Simulation summary

Calculations on RbPd(SO4)2 in P-1 with r²SCAN shifted to the HSE06 gap yield a refractive index at 589 nm (along a) of 0.51, a refractive index at 589 nm (at 29° from b) of 1.58 and a refractive index at 589 nm (at 13° from c) of 2.66.

With r²SCAN shifted to the HSE06 gap, we obtain for Li5V2N5 in C2/m a theoretical onset above band gap of 0.40 eV, an onset of direct absorption at 10 per μm of 2.94 eV, a direct absorption at 589 nm of 0.00 per μm and an efficiency of an ideal solar cell 0.5 μm thick by direct absorption of 6.7 %.

Calculations on Cs4In3PuBr12 in Im-3m with r²SCAN+rVV10 yield a net moment of 0.25 μB/atom.

With r2SCAN, we obtain for GdCuAs2 in P4/nmm a mean Bader basin volume (Gd) of 17.0 Å³, a mean Bader basin volume (Cu) of 12.9 Å³ and a mean Bader basin volume (As) of 23.1 Å³.